r2SCAN+rVV10 gives the reaction Si-C + HCl → Si-Cl + H-C of one molecule with one Si-C bond in hydrogenated amorphous silicon carbonitride (SiCN:H) with 39% H (modelled as Si36N22C28H54) (at one 1.89 Å bond picked for a low transition state and for a low product, with the attacked Si bonded to 1 H, 1 N and 2 C, and the leaving C to 1 H and 3 Si at angles of 90°, 110° and 146° to the bond, at the transition state) (remark: the glass is a bond-switching model; the highest of 2 saddles) a net Bader charge of the silicon atom under attack of 2.67 e, a leaving C Bader charge of -1.43 e, a Bader charge q of the Cl from the incoming molecule of -0.78 e and a Bader charge q(H) of the transferred atom of 0.11 e.
r2SCAN+rVV10 gives the reaction Si-OH + H2O → Si-OH + H2O of one molecule with one Si-OH bond in non-crystalline SiO2 with 1 mol of OH per 6 mol of Si (simulation cell Si36O75H6) (at one 1.62 Å bond picked as typical, with the attacked Si bonded to 4 O, and the leaving O to 1 H and 1 Si at an angle of 118° to the bond, in the product) (remark: the glass is a bond-switching model) a net Bader charge of the silicon atom under attack of 3.26 e and a Bader charge q of the O from the incoming molecule of -1.46 e.
r2SCAN+rVV10 gives the reaction Si-F + HF → Si-F + HF of one molecule with one Si-F bond in amorphous fluorinated silicon oxide (SiOF) with 7 at.% fluorine (simulation cell Si36F8O68) (at one 1.58 Å bond picked for a low transition state, with the attacked Si bonded to F at 1.58, O at 1.60, O at 1.61 and O at 1.61 Å, and the leaving F to Si at 1.58 Å, the 1st of 2 such, at the transition state) (remark: the glass is a bond-switching model) a net Bader charge of the silicon atom under attack of 3.27 e, a leaving F Bader charge of -0.79 e, a Bader charge q of the F from the incoming molecule of -0.80 e and a Bader charge q(H) of the transferred atom of 0.73 e.
r2SCAN+rVV10 predicts that the reaction Si-O + H2S → Si-SH + H-O of one molecule with one Si-O bond in SiO2 in the amorphous state (at one 1.62 Å bond picked as typical, with the attacked Si bonded to 4 O, and the leaving O to 2 Si at an angle of 128° to the bond, with the molecule beside it, before it reacts) (remark: a learned potential made the glass) has a net Bader charge of the silicon atom under attack of 3.27 e, a leaving O Bader charge of -1.63 e, a Bader charge q of the S from the incoming molecule of 0.08 e and a Bader charge q(H) of the transferred atom of -0.02 e.
r2SCAN+rVV10 predicts that the reaction Si-CH3 + HCl → Si-Cl + CH4 of one molecule with one Si-CH3 bond in hydrogenated amorphous silicon carbide (SiC:H) with 42% H (modelled as Si40C44H60) (at one 1.88 Å bond picked for a low transition state and as typical, with the attacked Si bonded to 4 C, and the leaving C to 3 H and 1 Si at angles of 106°, 108° and 120° to the bond, before the molecule comes) (remark: the glass is a bond-switching model) has a net Bader charge of the silicon atom under attack of 2.78 e and a leaving C Bader charge of -0.73 e.
r2SCAN+rVV10 gives the reaction Si-O + NH3 → Si-NH2 + H-O of one molecule with one Si-O bond in amorphous MgSiO3 (at one 1.56 Å bond picked for a low transition state and for a low product, with the attacked Si bonded to 4 O, and the leaving O to 1 Si and 1 Mg at an angle of 135° to the bond, at the transition state) (remark: a learned potential made the glass; other bonds change too; the attacked bond doesn't fully break; a higher saddle may lie on the way) a net Bader charge of the silicon atom under attack of 3.22 e, a leaving O Bader charge of -1.49 e, a Bader charge q of the N from the incoming molecule of -1.48 e and a Bader charge q(H) of the transferred atom of 0.64 e.
r2SCAN+rVV10 gives the reaction Si-N + H2O → Si-OH + H-N of one molecule with one Si-N bond in hydrogenated amorphous silicon carbonitride (SiCN:H) with 21% H (modelled as Si46N32C26H28) (at one 1.84 Å bond picked for a low transition state, with the attacked Si bonded to 1 N and 3 C, and the leaving N to 3 Si at angles of 84° and 132° to the bond, before the molecule comes) (remark: the glass is a bond-switching model) a net Bader charge of the silicon atom under attack of 2.76 e and a leaving N Bader charge of -2.22 e.
r2SCAN+rVV10 gives the reaction Si-O + H2 → Si-H + H-O of one molecule with one Si-O bond in organosilicate glass (SiCOH) with two methyl groups to three Si (modelled as Si27C18O45H54) (at one 1.64 Å bond picked as typical, with the attacked Si bonded to 3 O and 1 C, and the leaving O to 2 Si at an angle of 138° to the bond, with the molecule beside it, before it reacts) (remark: the glass is a bond-switching model) a net Bader charge of the silicon atom under attack of 3.15 e, a leaving O Bader charge of -1.65 e, a Bader effective charge of the attacking H atom from the molecule of 0.02 e and a Bader charge q(H) of the transferred atom of -0.02 e.
r2SCAN+rVV10 gives the reaction Si-O + NH3 → Si-NH2 + H-O of one molecule with one Si-O bond in Al2SiO5 in the amorphous state (at one 1.61 Å bond picked as typical, with the attacked Si bonded to 4 O, and the leaving O to 1 Si and 1 Al at an angle of 150° to the bond, before the molecule comes) (remark: a learned potential made the glass) a net Bader charge of the silicon atom under attack of 3.25 e and a leaving O Bader charge of -1.65 e.
r2SCAN+rVV10 predicts that the reaction Si-N + HBr → Si-Br + H-N of one molecule with one Si-N bond in amorphous Si2N2O (at one 1.72 Å bond picked for a low transition state, with the attacked Si bonded to 1 O and 3 N, and the leaving N to 3 Si at angles of 87° and 122° to the bond, at the transition state) (remark: a learned potential made the glass; the highest of 2 saddles; the attacked bond doesn't fully break) has a net Bader charge of the silicon atom under attack of 3.13 e, a leaving N Bader charge of -2.19 e, a Bader charge q of the Br from the incoming molecule of -0.42 e and a Bader charge q(H) of the transferred atom of 0.30 e.
r2SCAN+rVV10 gives the reaction Si-O + NH3 → Si-NH2 + H-O of one molecule with one Si-O bond in Si32C16O48H32 model of organosilicate glass (SiCOH) in which one bridge in four is CH2 (at one 1.62 Å bond picked as typical, with the attacked Si bonded to 4 O, and the leaving O to 2 Si at an angle of 136° to the bond, in the product) (remark: the glass is a bond-switching model) a net Bader charge of the silicon atom under attack of 3.22 e, a leaving O Bader charge of -1.49 e, a Bader charge q of the N from the incoming molecule of -1.63 e and a Bader charge q(H) of the transferred atom of 0.67 e.
r2SCAN+rVV10 gives the reaction Si-N + HBr → Si-Br + H-N of one molecule with one Si-N bond in a-SiN:H with 20 at.% H (Si44N62H26 model) (at one 1.74 Å bond picked as typical, with the attacked Si bonded to 4 N, and the leaving N to 3 Si at angles of 116° and 126° to the bond, in the product) (remark: the glass is a bond-switching model; the molecule splits at another bond first) a net Bader charge of the silicon atom under attack of 3.03 e, a leaving N Bader charge of -2.00 e, a Bader charge q of the Br from the incoming molecule of -0.69 e and a Bader charge q(H) of the transferred atom of 0.44 e.
r2SCAN+rVV10 predicts that the reaction Si-N + H2O → Si-OH + H-N of one molecule with one Si-N bond in a-SiOCN (11 at.% H, Si40O40N18C10H14 supercell) (at one 1.75 Å bond picked for a low product, with the attacked Si bonded to 2 O and 2 N, and the leaving N to 3 Si at angles of 125° and 126° to the bond, at the transition state) (remark: the glass is a bond-switching model) has a net Bader charge of the silicon atom under attack of 3.18 e, a leaving N Bader charge of -2.14 e, a Bader charge q of the O from the incoming molecule of -1.34 e and a Bader charge q(H) of the transferred atom of 0.54 e.
r2SCAN+rVV10 gives the reaction Si-C + HF → Si-F + H-C of one molecule with one Si-C bond in a-SiBCN (8 at.% H, Si28B24N54C8H10 supercell) (at one 1.96 Å bond picked as typical, with the attacked Si bonded to 3 N and 1 C, and the leaving C to 1 B and 3 Si at angles of 80°, 108° and 134° to the bond, before the molecule comes) (remark: the glass is a bond-switching model) a net Bader charge of the silicon atom under attack of 2.97 e and a leaving C Bader charge of -2.66 e.
r2SCAN+rVV10 gives the reaction Si-O + HCl → Si-Cl + H-O of one molecule with one Si-O bond in PSG with a cation fraction P/(P + Si) of 1/9 (model Si32P4O74) (at one 1.61 Å bond picked as typical, with the attacked Si bonded to 4 O, and the leaving O to 2 Si at an angle of 158° to the bond, at the transition state) (remark: the glass is a bond-switching model) a net Bader charge of the silicon atom under attack of 3.22 e, a leaving O Bader charge of -1.51 e, a Bader charge q of the Cl from the incoming molecule of -0.70 e and a Bader charge q(H) of the transferred atom of 0.62 e.
r2SCAN+rVV10 gives the reaction Si-O + H2O → Si-OH + H-O of one molecule with one Si-O bond in Si40O70 model of amorphous SiOₓ with x = 1.75 (at one 1.64 Å bond picked for a low transition state and for a low product, with the attacked Si bonded to 3 O and 1 Si, and the leaving O to 2 Si at an angle of 139° to the bond, at the transition state) (remark: the glass is a bond-switching model) a net Bader charge of the silicon atom under attack of 2.56 e, a leaving O Bader charge of -1.56 e, a Bader charge q of the O from the incoming molecule of -1.43 e and a Bader charge q(H) of the transferred atom of 0.67 e.